Relaxed structures from a DFT study of Zn on Al's site near the interface of amorphous Al2O3 on amorphous InGaZn4O7

They can include metastable forms and reference structures, such as a clean host or a free molecule. Learned potentials proposed many of the starting structures, and made any amorphous part.

A periodic cell (Al51Ga11In11O155Zn45, charge +1), relaxed in r2SCAN:
273
Lattice="11 0 0 0 11 0 0 0 25.5228" pbc="T T T"
Zn 3.258 4.332 0.065
O 8.668 7.725 0.225
Al 10.69 4.689 0.425
Zn 2.332 7.08 0.38
Ga 6.669 0.446 0.511
Zn 10.618 7.969 0.511
Zn 5.143 8.621 0.451
Zn 0.785 0.954 0.56
O 1.783 2.97 0.633
O 7.062 9.681 0.59
In 7.621 5.811 0.657
O 3.267 8.929 0.762
Zn 8.619 2.272 1.414
O 3.002 5.678 1.426
O 3.981 1.859 1.47
O 6.033 7.168 1.455
O 10.401 1.54 1.859
O 7.628 3.952 1.965
O 6.861 1.308 2.126
O 0.882 7.658 2.127
O 10.798 4.565 2.195
In 7.768 8.414 2.156
In 5.628 3.072 2.335
Zn 4.48 6.505 2.417
O 1.631 10.832 2.429
Zn 1.382 5.752 2.592
O 8.638 6.528 2.555
Zn 2.382 9.002 2.594
Ga 3.048 1.002 2.826
Zn 10.718 10.902 2.925
O 9.527 9.35 3.001
Zn 0.378 2.815 3.083
O 4.833 4.812 3.298
In 8.91 4.771 3.625
Zn 10.508 7.702 3.599
O 3.743 7.922 3.592
O 2.191 2.422 3.723
O 6.909 9.55 3.653
O 4.287 10.981 3.718
Zn 6.254 0.536 3.841
O 5.447 2.437 4.391
Zn 5.245 8.88 4.449
O 1.934 5.47 4.453
Ga 8.598 9.995 4.628
O 10.194 3.333 4.667
In 3.368 3.816 4.711
O 10.264 0.143 4.842
Zn 5.725 5.689 4.818
O 0.891 8.401 4.903
O 9.929 6.282 5.029
Zn 2.57 7.328 5.078
O 7.636 0.432 5.339
O 7.542 4.965 5.256
O 6.322 7.34 5.546
Zn 4.233 0.52 5.607
Zn 0.842 10.275 5.56
In 0.351 4.798 5.736
O 8.893 8.608 5.788
Zn 9.42 1.598 5.91
Ga 8.101 6.83 5.903
O 4.64 4.628 6.089
O 2.415 0.214 6.199
In 6.423 3.188 6.192
O 5.031 9.76 6.161
O 1.843 3.571 6.627
In 10.686 7.875 6.669
O 3.262 7.731 6.826
Zn 6.594 10.819 6.907
O 5.334 1.439 6.986
Zn 1.556 1.649 7.069
O 8.187 2.446 7.149
Zn 5.378 8.169 7.249
O 0.582 6.114 7.429
Zn 2.884 9.596 7.409
O 0.717 9.485 7.468
O 10.716 1.483 7.575
O 8.754 6.891 7.717
Zn 4.683 5.12 7.973
O 6.244 4.032 8.2
Zn 2.354 6.793 8.216
O 6.733 9.587 8.393
Ga 1.98 3.853 8.505
O 5.599 6.755 8.526
Zn 4.25 1.202 8.572
Zn 9.725 2.857 8.556
Zn 0.035 10.858 8.66
Zn 7.026 2.379 8.821
O 2.569 2.132 8.868
Zn 7.292 5.617 8.868
O 3.86 10.316 8.925
Zn 10.244 5.701 8.967
O 3.116 5.139 9.112
In 8.338 8.516 9.171
O 8.785 4.461 9.332
O 0.4 3.995 9.406
O 9.504 10.157 9.689
O 2.332 7.765 9.818
O 5.705 1.408 9.92
O 8.582 2.051 10.087
Zn 5.687 10.231 10.066
O 10.412 7.171 10.213
O 1.163 10.991 10.251
O 7.519 7.068 10.414
Zn 5.509 7.276 10.391
In 2.84 9.623 10.693
Ga 8.553 0.381 10.835
In 2.147 1.719 10.97
Ga 1.058 7.286 11.025
Ga 8.429 3.694 11.12
Zn 3.457 5.125 11.232
O 4.756 8.842 11.234
O 6.604 3.927 11.33
O 7.178 10.334 11.322
Ga 5.408 2.497 11.374
Zn 0.416 4.415 11.379
Zn 10.783 10.014 11.418
O 3.702 3.204 11.466
Zn 8.969 6.96 11.732
O 3.497 0.337 11.79
O 9.611 4.968 11.824
O 4.933 6.15 11.942
O 1.693 5.801 12.024
O 1.183 8.826 12.021
O 0.719 2.677 12.144
O 9.764 0.439 12.203
O 9.387 8.663 12.623
Zn 6.466 5.321 12.77
O 8.453 2.675 12.886
Zn 4.73 7.858 12.98
Zn 7.721 9.579 13.019
O 5.647 1.645 13.103
Ga 10.182 2.011 13.13
Al 4.13 0.567 13.393
O 8 6.252 13.604
Zn 10.994 8.605 13.676
Zn 9.677 5.322 13.788
O 3.002 7.571 13.866
Al 1.999 6.112 14.02
Ga 7.104 2.443 14.112
Zn 1.572 2.729 14.138
Zn 4.31 3.294 14.081
O 6.328 8.324 14.104
O 2.728 4.471 14.219
O 0.213 6.705 14.222
O 3.196 1.704 14.256
O 6.171 4.093 14.331
O 4.227 10.02 14.301
O 0.202 1.293 14.421
O 10.548 3.769 14.367
O 7.202 10.632 14.601
O 1.217 9.661 14.782
Al 2.843 8.976 14.912
Al 7.575 7.334 14.967
Al 5.763 9.775 15.25
Al 0.367 0.025 15.537
O 7.767 1.895 15.765
O 9.04 7.876 15.835
Al 8.114 0.19 15.969
O 4.354 5.739 16.011
O 1.824 6.06 15.97
O 9.716 10.467 15.966
Al 10.756 3.805 16.092
Al 2.948 4.483 16.145
Al 5.882 4.789 16.063
Al 0.188 6.755 16.059
O 4.584 3.275 16.181
O 1.493 3.278 16.252
O 6.887 6.366 16.254
O 5.324 0.182 16.548
O 10.085 5.453 16.559
O 3.179 8.545 16.572
O 6.301 8.888 16.695
O 0.967 0.513 17.038
O 7.359 4.15 16.976
Al 9.738 9.003 16.968
Al 4.839 1.801 17.126
O 0.346 8.25 17.064
O 9.837 2.873 17.196
Al 3.502 6.536 17.413
Al 1.627 2.005 17.521
Al 7.948 2.55 17.523
Al 8.488 5.416 17.479
O 7.722 10.973 17.713
Al 6.426 7.474 17.811
Al 1.938 8.788 17.827
O 3.014 4.798 17.918
O 3.289 1.542 17.962
Al 6.052 10.236 17.965
O 6.177 2.308 18.251
O 5.034 6.563 18.433
O 7.778 6.62 18.595
O 2.434 7.312 18.6
O 9.489 9.425 18.683
O 1.067 2.958 18.907
Al 10.182 3.099 19.035
O 9.138 4.577 19.023
O 2.21 10.121 18.951
O 8.813 1.875 19.062
O 6.025 8.819 19.096
Al 8.909 0.114 19.207
O 5.083 0.1 19.327
Al 3.341 0.414 19.336
Al 2.476 4.247 19.486
Al 5.712 3.053 19.775
O 3.921 3.147 19.984
O 1.076 5.403 19.994
O 6.463 4.643 20.061
Al 8.2 5.611 20.128
Al 5.212 5.897 20.062
Al 10.036 8.491 20.068
O 0.756 8.449 20.22
O 10.713 0.234 20.314
Al 2.029 7.014 20.296
O 9.406 6.949 20.477
O 3.546 5.661 20.553
Al 5.077 8.598 20.571
Al 1.252 10.172 20.551
O 7.751 10.831 20.558
Al 6.078 0.311 20.844
O 10.443 3.111 20.887
O 2.613 0.479 20.984
O 3.339 8.355 20.959
O 5.664 1.975 21.227
O 5.899 7.108 21.204
Al 0.521 4.431 21.321
Al 10.623 1.498 21.58
O 9.492 9.146 21.648
O 2.208 3.8 21.729
O 5.356 9.933 21.684
Al 3.934 2.746 21.765
O 8.379 5.503 22.013
O 1.852 6.649 22.134
Al 9.086 7.262 22.198
Al 8.439 10.483 22.217
Al 3.288 5.391 22.415
O 9.159 1.155 22.488
O 1.06 10.001 22.467
O 4.688 4.19 22.56
Al 3.009 8.107 22.715
Al 2.271 0.434 22.816
O 0.856 1.571 22.831
O 6.877 0.212 23.041
O 10.803 4.79 22.952
O 4.225 6.845 23.136
Al 6.007 7.084 23.121
O 7.7 7.736 23.136
O 3.549 1.731 23.233
Al 8.936 4.52 23.316
O 10.491 7.496 23.302
O 7.493 3.336 23.389
Al 10.682 9.305 23.434
O 3.431 9.848 23.444
Zn 1.405 3.265 23.545
Al 5.267 10.277 23.454
Al 7.857 1.621 23.563
Al 0.868 6.356 23.657
Al 5.876 4.074 23.846
O 9.016 9.907 23.901
O 2.346 5.023 24.008
O 1.998 7.906 24.218
O 5.853 8.711 24.159
O 6.402 5.684 24.344
Al 7.799 8.81 24.589
Al 2.254 9.63 24.938
O 5.142 0.322 24.989
O 2.319 0.469 25.033
Al 3.888 1.592 25.128
O 4.906 3.271 25.149
O 9.137 4.675 25.102
O 0.407 9.614 25.157
O 8.011 1.461 25.284
O 0.523 3.199 25.349
O 0.429 6.177 25.439

A periodic cell (Al51Ga11In11O155Zn45, charge +1), relaxed in r2SCAN:
273
Lattice="11 0 0 0 11 0 0 0 25.5228" pbc="T T T"
O 5.475 3.663 0.115
Zn 0.204 0.617 0.191
O 8.675 7.771 0.208
Zn 3.552 4.04 0.359
Al 10.69 4.686 0.407
Ga 6.597 0.465 0.527
Zn 5.125 8.638 0.473
Zn 10.633 7.89 0.572
O 7.037 9.704 0.588
In 7.64 5.868 0.674
O 3.245 8.85 0.712
O 3.451 2.087 1.063
Zn 8.829 2.337 1.157
O 3.015 5.595 1.446
O 6.042 7.194 1.452
O 10.406 1.455 1.961
O 7.916 3.954 1.967
O 6.71 1.368 2.08
O 10.849 4.573 2.173
O 0.791 7.659 2.176
In 7.775 8.465 2.158
In 5.921 3.295 2.281
Zn 4.449 6.564 2.383
Zn 2.359 8.931 2.512
O 1.66 10.757 2.459
Zn 1.395 5.818 2.559
O 8.618 6.577 2.575
Ga 2.934 1.098 2.658
O 9.514 9.381 3.034
Zn 10.79 10.868 2.984
Zn 0.31 2.789 3.098
O 4.933 4.912 3.261
O 4.271 0.227 3.556
O 2.199 2.538 3.598
In 8.993 4.819 3.643
O 3.757 7.963 3.585
O 6.891 9.61 3.637
Zn 10.496 7.747 3.659
Zn 6.245 0.634 3.815
O 5.54 2.586 4.318
O 1.992 5.504 4.43
Zn 5.286 8.871 4.436
In 3.461 3.858 4.6
Ga 8.588 10.038 4.637
O 10.235 3.367 4.708
Zn 5.761 5.753 4.821
O 10.26 0.153 4.894
O 9.972 6.305 5.048
O 0.907 8.413 4.952
Zn 2.595 7.359 5.079
O 7.614 0.478 5.32
O 7.58 5.03 5.261
Zn 4.176 0.555 5.482
O 6.339 7.4 5.569
Zn 0.843 10.284 5.58
In 0.43 4.833 5.729
O 8.906 8.632 5.784
Zn 9.43 1.629 5.92
Ga 8.122 6.86 5.91
O 4.651 4.679 6.056
O 4.97 9.813 6.095
O 2.405 0.25 6.187
In 6.436 3.232 6.176
O 1.872 3.587 6.643
In 10.698 7.898 6.702
O 3.291 7.749 6.837
O 5.271 1.485 6.897
Zn 6.53 10.871 6.856
Zn 1.552 1.681 7.064
O 8.183 2.465 7.15
Zn 5.372 8.214 7.239
O 0.607 6.134 7.449
Zn 2.908 9.63 7.378
O 0.748 9.497 7.501
O 10.721 1.5 7.597
O 8.774 6.925 7.728
Zn 4.686 5.159 7.94
O 6.241 4.056 8.188
Zn 2.37 6.815 8.225
O 6.691 9.62 8.34
Zn 4.251 1.223 8.519
Ga 1.994 3.864 8.514
O 5.617 6.782 8.518
Zn 9.735 2.877 8.559
Zn 0.045 10.873 8.669
Zn 7.034 2.412 8.818
O 2.575 2.141 8.888
Zn 7.299 5.633 8.864
O 3.864 10.337 8.919
Zn 10.262 5.711 8.975
O 3.141 5.143 9.118
In 8.286 8.552 9.145
O 8.79 4.473 9.336
O 0.414 4.005 9.42
O 9.502 10.151 9.676
O 5.704 1.42 9.89
O 2.375 7.742 9.853
O 8.586 2.054 10.085
Zn 5.671 10.254 10.053
O 10.453 7.146 10.249
O 1.161 10.983 10.271
O 7.531 7.088 10.408
Zn 5.511 7.282 10.386
In 2.843 9.624 10.683
Ga 8.56 0.378 10.822
In 2.157 1.713 10.975
Ga 8.436 3.688 11.123
Ga 1.093 7.267 11.053
Zn 3.479 5.118 11.213
O 4.764 8.848 11.236
O 6.61 3.91 11.333
O 7.185 10.319 11.293
Ga 5.414 2.478 11.37
Zn 0.427 4.406 11.388
Zn 10.778 9.983 11.419
O 3.716 3.198 11.507
Zn 8.989 6.954 11.716
O 3.509 0.328 11.792
O 9.618 4.951 11.833
O 4.948 6.146 11.938
O 1.717 5.777 12.047
O 1.195 8.817 12.039
O 9.761 0.421 12.198
O 0.726 2.663 12.156
O 9.395 8.649 12.635
Zn 6.471 5.306 12.77
O 8.457 2.656 12.89
Zn 4.73 7.851 12.973
Zn 7.721 9.568 13.004
O 5.653 1.617 13.102
Ga 10.186 1.987 13.13
Al 4.133 0.538 13.4
O 8.005 6.229 13.606
Zn 0.005 8.574 13.683
Zn 9.678 5.293 13.791
O 3.016 7.538 13.884
Zn 4.308 3.269 14.048
Al 2.011 6.08 14.024
Ga 7.107 2.419 14.112
Zn 1.573 2.695 14.142
O 6.333 8.304 14.107
O 2.727 4.436 14.236
O 0.226 6.671 14.237
O 3.2 1.674 14.268
O 6.17 4.067 14.329
O 4.226 9.991 14.32
O 0.203 1.257 14.422
O 10.542 3.736 14.379
O 7.205 10.612 14.601
O 1.226 9.619 14.813
Al 2.852 8.935 14.937
Al 7.577 7.307 14.968
Al 5.774 9.748 15.253
Al 0.373 10.993 15.543
O 7.771 1.873 15.771
O 9.041 7.84 15.844
Al 8.121 0.168 15.968
O 4.36 5.702 16.019
O 1.837 6.025 15.998
O 9.719 10.435 15.968
Al 10.75 3.765 16.102
Al 2.961 4.436 16.145
Al 5.885 4.751 16.06
Al 0.195 6.712 16.069
O 4.584 3.236 16.176
O 1.49 3.246 16.265
O 6.886 6.334 16.255
O 5.32 0.151 16.561
O 10.084 5.416 16.57
O 3.18 8.473 16.598
O 6.313 8.863 16.702
O 0.965 0.481 17.047
O 7.357 4.115 16.988
Al 9.742 8.97 16.968
Al 4.833 1.771 17.131
O 0.342 8.2 17.085
O 9.842 2.835 17.221
Al 3.491 6.499 17.407
Al 1.623 1.97 17.527
Al 7.944 2.516 17.54
Al 8.478 5.39 17.48
O 7.723 10.968 17.717
Al 6.406 7.438 17.811
O 3.041 4.744 17.925
Al 1.933 8.712 17.851
O 3.286 1.519 17.983
Al 6.055 10.212 17.975
O 6.16 2.284 18.269
O 5.014 6.531 18.453
O 7.746 6.574 18.601
O 2.426 7.236 18.63
O 9.492 9.409 18.678
O 1.079 2.918 18.924
O 2.208 10.063 18.948
O 9.143 4.56 19.03
O 8.806 1.862 19.097
Al 10.185 3.084 19.06
O 5.997 8.786 19.095
Al 8.905 0.096 19.212
O 5.073 0.072 19.34
Al 3.33 0.368 19.341
Al 2.484 4.178 19.464
Al 5.694 3.019 19.796
O 1.125 5.311 20.048
O 3.899 3.108 20.061
O 6.451 4.606 20.09
Al 8.193 5.578 20.131
Al 5.205 5.864 20.081
Al 10.039 8.48 20.062
O 0.757 8.382 20.243
O 10.715 0.212 20.291
Al 2.057 6.923 20.336
O 9.357 6.963 20.452
Al 1.237 10.124 20.537
O 7.714 10.78 20.535
O 3.573 5.595 20.648
Al 5.046 8.561 20.563
Al 6.055 0.276 20.867
O 10.47 3.102 20.911
O 2.603 0.393 20.988
O 3.312 8.273 20.983
O 5.86 7.087 21.225
O 5.657 1.945 21.253
Al 0.598 4.361 21.405
Al 10.605 1.471 21.57
O 9.508 9.171 21.635
O 5.311 9.89 21.681
Al 3.993 2.721 21.856
O 2.269 3.767 21.921
O 8.391 5.508 22.022
O 1.854 6.511 22.222
Al 9.004 7.267 22.155
Al 8.382 10.455 22.196
O 9.114 1.12 22.422
O 1.014 9.948 22.453
Al 3.338 5.295 22.557
Al 2.988 8.063 22.728
Al 2.201 0.347 22.795
O 0.865 1.55 22.782
O 4.765 4.096 22.753
O 6.814 0.215 23.011
O 10.831 4.81 22.976
O 7.653 7.887 23.036
Al 6.004 7.125 23.119
O 4.205 6.823 23.23
O 3.525 1.649 23.283
Al 8.971 4.526 23.336
O 10.375 7.512 23.277
O 7.559 3.348 23.414
Al 10.591 9.305 23.369
O 3.397 9.785 23.446
Al 5.233 10.233 23.448
Al 7.854 1.613 23.535
Al 0.683 6.404 23.602
Zn 1.492 3.177 23.674
O 8.979 9.957 23.891
Al 6.026 4.158 24.002
O 1.904 7.871 24.183
O 5.831 8.705 24.178
O 2.631 4.826 24.28
O 6.534 5.811 24.275
Al 7.777 8.844 24.59
O 2.081 0.326 24.926
O 5.049 0.239 25.027
Al 2.166 9.501 24.954
Al 3.604 1.225 25.054
O 10.322 2.308 25.052
O 9.139 4.821 25.094
O 0.291 9.587 25.148
O 7.925 1.401 25.247
O 0.507 3.179 25.357
O 0.477 6.142 25.384
Zn 2.616 6.6 25.433

A periodic cell (Al51Ga11In11O155Zn45, charge -1), relaxed in r2SCAN:
273
Lattice="11 0 0 0 11 0 0 0 25.5228" pbc="T T T"
Zn 0.579 1.273 0.207
Zn 2.662 4.155 0.207
Al 10.563 4.614 0.321
O 8.636 7.689 0.275
Zn 10.638 7.926 0.424
Zn 5.168 8.808 0.393
Ga 6.735 0.445 0.512
O 5.848 4.249 0.567
O 7.069 9.68 0.587
O 3.289 8.971 0.73
In 7.402 5.652 0.898
O 2.958 5.738 1.286
O 5.917 7.261 1.356
Zn 8.636 2.225 1.494
O 3.926 1.845 1.679
O 10.478 1.534 1.825
O 6.837 1.291 2.12
O 10.765 4.558 2.148
In 7.743 8.397 2.149
O 0.747 7.755 2.15
O 7.865 3.761 2.323
Zn 1.289 5.89 2.322
Zn 4.439 6.493 2.34
In 5.708 3.17 2.358
Zn 2.392 8.86 2.486
O 8.26 6.457 2.698
Zn 10.696 10.871 2.784
Ga 3.042 0.956 3.026
O 9.511 9.346 3.017
O 1.674 10.661 2.997
Zn 0.342 2.864 3.122
O 4.849 4.912 3.369
O 3.779 7.92 3.588
In 8.963 4.794 3.737
Zn 10.57 7.792 3.685
O 6.937 9.57 3.67
O 2.16 2.452 3.78
O 4.375 10.987 3.836
Zn 6.299 0.588 3.854
O 1.921 5.524 4.335
O 5.469 2.495 4.417
Zn 5.228 8.969 4.431
Ga 8.633 10.026 4.627
In 3.387 3.91 4.657
O 10.295 0.182 4.789
O 10.273 3.378 4.763
Zn 5.77 5.773 4.844
O 9.946 6.368 5.01
O 0.957 8.443 4.981
Zn 2.619 7.316 5.051
Zn 1.099 10.397 5.07
O 7.667 0.454 5.361
O 7.581 5.029 5.389
O 6.369 7.409 5.593
Zn 4.299 0.572 5.697
In 0.424 4.907 5.714
Zn 9.458 1.606 5.904
Ga 8.145 6.893 5.936
O 8.936 8.686 5.862
O 4.643 4.676 6.103
O 2.434 0.259 6.178
In 6.444 3.26 6.194
O 5.046 9.782 6.207
O 1.858 3.624 6.636
In 10.766 8.039 6.706
O 3.288 7.724 6.824
Zn 6.639 10.813 6.911
Zn 1.526 1.694 6.987
O 5.405 1.476 7.056
O 8.208 2.473 7.145
Zn 5.361 8.163 7.235
O 0.594 6.199 7.424
Zn 2.85 9.614 7.389
O 10.727 1.509 7.594
O 0.853 9.448 7.684
O 8.773 6.922 7.76
Zn 4.686 5.143 7.976
O 6.246 4.049 8.234
Zn 2.36 6.84 8.236
O 6.762 9.638 8.435
Zn 9.708 2.897 8.525
Ga 1.989 3.864 8.503
O 5.611 6.777 8.544
Zn 4.24 1.208 8.581
Zn 0.079 10.897 8.659
Zn 7.001 2.351 8.779
O 2.569 2.145 8.876
Zn 7.302 5.642 8.851
Zn 10.253 5.75 8.929
O 3.863 10.322 8.923
O 3.122 5.147 9.127
In 8.353 8.539 9.169
O 8.8 4.498 9.336
O 0.405 4.034 9.395
O 9.526 10.178 9.696
O 5.698 1.415 9.938
O 2.428 7.713 9.9
O 8.57 2.069 10.071
Zn 5.699 10.256 10.074
O 10.449 7.165 10.246
O 1.179 0.019 10.286
O 7.534 7.102 10.433
Zn 5.522 7.308 10.396
In 2.85 9.637 10.68
Ga 8.563 0.401 10.825
In 2.168 1.74 10.978
Ga 8.428 3.708 11.094
Ga 1.089 7.287 11.052
Zn 3.468 5.147 11.205
O 6.61 3.936 11.347
O 4.775 8.872 11.253
O 7.183 10.379 11.348
Ga 5.419 2.507 11.382
Zn 0.409 4.426 11.353
Zn 10.792 10.025 11.405
O 3.718 3.222 11.501
Zn 8.992 6.971 11.731
O 3.508 0.345 11.804
O 9.608 4.966 11.83
O 4.942 6.163 11.942
O 1.697 5.787 12.043
O 1.191 8.842 12.028
O 9.775 0.454 12.194
O 0.732 2.697 12.152
O 9.395 8.674 12.637
Zn 6.473 5.335 12.769
O 8.46 2.678 12.879
Zn 4.734 7.865 12.978
Zn 7.733 9.591 13.02
O 5.651 1.654 13.122
Ga 10.191 2.02 13.125
Al 4.138 0.56 13.406
O 8.002 6.256 13.614
Zn 0.008 8.624 13.675
Zn 9.665 5.305 13.782
O 2.997 7.558 13.851
Al 1.989 6.095 13.998
Ga 7.121 2.453 14.111
Zn 1.583 2.715 14.136
Zn 4.321 3.291 14.065
O 6.331 8.325 14.115
O 2.744 4.461 14.208
O 0.196 6.709 14.19
O 3.206 1.69 14.28
O 6.192 4.102 14.334
O 4.234 10.008 14.316
O 0.208 1.272 14.406
O 10.539 3.758 14.374
O 7.215 10.631 14.61
O 1.237 9.657 14.812
Al 2.855 8.948 14.912
Al 7.575 7.331 14.979
Al 5.78 9.771 15.26
Al 0.365 0.023 15.549
O 7.796 1.897 15.759
O 9.046 7.855 15.847
O 1.787 6.025 15.93
Al 8.129 0.188 15.978
O 4.357 5.736 16.005
Al 0.16 6.747 16.02
O 9.721 10.439 15.977
Al 10.764 3.806 16.096
Al 2.947 4.491 16.128
Al 5.895 4.79 16.062
O 1.501 3.283 16.23
O 4.6 3.277 16.161
O 6.867 6.376 16.262
O 5.338 0.176 16.544
O 10.086 5.445 16.56
O 3.194 8.462 16.557
O 6.339 8.896 16.708
O 0.913 0.568 17.045
O 7.386 4.16 16.981
O 0.334 8.218 17.042
Al 9.727 8.981 17.001
Al 4.847 1.801 17.104
O 9.85 2.881 17.211
Al 3.552 6.518 17.429
Al 1.631 2.029 17.509
Al 7.967 2.547 17.52
Al 8.522 5.406 17.514
O 7.74 10.994 17.721
Al 6.454 7.476 17.827
Al 1.924 8.686 17.791
O 3.288 1.538 17.916
O 3.038 4.783 17.908
Al 6.076 10.248 17.979
O 6.181 2.329 18.207
O 5.064 6.556 18.445
O 7.822 6.631 18.604
O 2.451 7.255 18.599
O 9.45 9.389 18.714
O 2.181 10.059 18.819
O 1.092 2.982 18.886
O 8.803 1.895 19.069
Al 10.207 3.088 19.064
O 9.168 4.582 19.053
O 6.018 8.823 19.101
Al 8.933 0.128 19.249
Al 3.31 0.348 19.234
O 5.069 0.118 19.301
Al 2.493 4.236 19.486
Al 5.734 3.101 19.72
O 3.952 3.176 20.003
O 6.471 4.696 20.05
O 1.106 5.384 20.004
Al 5.204 5.932 20.097
O 0.69 8.405 20.114
Al 8.19 5.56 20.17
Al 9.952 8.469 20.151
O 10.664 0.283 20.262
Al 2.016 7.01 20.3
Al 1.169 10.143 20.416
O 3.551 5.672 20.584
O 9.308 6.939 20.613
Al 5.046 8.658 20.576
O 7.728 10.835 20.557
O 2.453 0.435 20.777
Al 6.071 0.373 20.846
O 10.52 3.091 20.889
O 3.314 8.393 20.93
O 5.813 2.071 21.141
O 5.833 7.162 21.239
Al 0.548 4.443 21.357
Al 10.62 1.497 21.616
O 9.568 9.309 21.656
O 5.286 10.01 21.652
Al 4.087 2.74 21.8
O 2.236 3.785 21.816
O 8.392 5.285 22.063
O 1.863 6.727 22.121
Al 8.394 10.529 22.239
O 1.099 9.904 22.331
Al 3.247 5.384 22.435
Al 9.119 6.955 22.358
O 9.12 1.222 22.514
Al 2.337 0.346 22.578
O 4.629 4.215 22.678
Al 2.862 8.213 22.683
O 3.843 1.29 22.828
O 0.907 1.479 22.868
O 6.819 0.285 23.011
O 0.027 4.898 22.952
Al 5.975 7.172 23.106
O 7.74 7.642 23.158
O 4.168 6.966 23.27
O 10.492 7.517 23.302
Al 10.622 9.323 23.321
Al 5.139 10.493 23.399
Zn 1.261 3.316 23.537
O 3.334 9.879 23.482
Al 7.788 1.654 23.608
O 6.975 3.19 23.637
Al 7.896 4.695 23.62
Al 0.861 6.364 23.707
O 8.943 9.909 23.887
O 2.396 5.237 24.074
O 6.421 5.647 24.07
O 5.879 8.836 24.059
Al 5.421 4.009 24.313
O 1.934 7.935 24.25
Al 7.795 8.768 24.598
O 3.956 3.034 24.875
Al 2.161 9.628 24.992
O 5.133 0.335 25.089
O 8.909 4.64 25.123
O 0.331 9.679 25.054
Zn 3.196 6.804 25.184
O 2.27 0.489 25.302
O 8.133 1.403 25.307
O 0.745 3.272 25.443
O 0.301 6.125 25.445
Al 3.784 1.414 25.474
